Calculated properties

crystal & system & method & remark & minimum segregation energy over all sites, relative to the most stable bulk Mo site (negative if bound) [eV] \\
\hline
intergranular Si in bcc Mo (Σ19 (116)[1-10] symmetric tilt boundary) & 1.63 at/nm² of solute & RPBE & the same calculation in r2SCAN missed its lab check & -1.49 \\